Calculated properties

Crystal; Case; Theory; Remark; Equilibrium trap charge state with EF at Ev of Si [e]; Charge state of lowest formation energy at the Si conduction band minimum [e]
H interstitial close to the Si(001)/SiO2 interface; interface 1, 7.1 Å deep in Si, 2 bonded Si neighbours when charged +1, 1 when charged -1; r2SCAN; "one site in one model; shallow levels aren't counted; its depth differs with its charge"; 1; -1
an O vacancy with added F near the interface of Si4O5N2 on Si(001); 0.3 Å into the amorphous Si4O5N2 from interface 1; HSE06; "one site in one model; shallow levels aren't counted; its depth differs with its charge"; 1; -1